Computed values

An O atom (bonded to 1 In, 2 Ga and 1 Zn; to 2 Ga and 1 Zn without the defect; 3.36 Å from the defect) at an O vacancy holding two H (charge 0; as two H on metals; the missing O was bonded to 2 In and 2 Zn; nearest metals Zn at 1.8 Å, Zn at 2.0 Å, In at 2.2 Å, Ga at 3.4 Å and Ga at 3.5 Å) in amorphous InGaZnO$_4$ cooled from the melt at 270 K/ps was studied in LAK on r2SCAN geometries (remark: such values missed their lab check; a learned potential made the glass; includes a lasting rearrangement of the glass), where its oxygen-17 quadrupolar coupling C_Q equals 3.10 MHz.
An O atom (bonded to 1 In and 2 Ga; 2.91 Å from the defect) at an O vacancy (charge 0; the missing O was bonded to 1 In, 1 Ga and 2 Zn; nearest metals Ga at 1.7 Å, Zn at 1.8 Å, Zn at 1.9 Å, In at 2.6 Å and Ga at 3.3 Å) in amorphous In-Ga-Zn oxide (In:Ga:Zn = 3:1:2) was studied in LAK on r2SCAN geometries (remark: such values missed their lab check; a learned potential made the glass), where its oxygen-17 quadrupolar coupling C_Q equals 4.59 MHz.